When the formation of SiCl2N(C(CH3)(NCH(CH3)2))(CH(CH3)2)* and Cl* from SiCl3N(C(CH3)(NCH(CH3)2))(CH(CH3)2)* on the CoSi2(111) surface terminated by Si atoms is calculated with rev-vdW-DF2, the Si-Cl distance in the transition state (breaking bond) is 2.37 Å, the magnitude of the transition state's imaginary frequency (rigid slab) is 125 cm-1, the net Bader charge on the adsorbate in the transition state is -0.21 e and the zero-point correction to the forward barrier is -0.03 eV.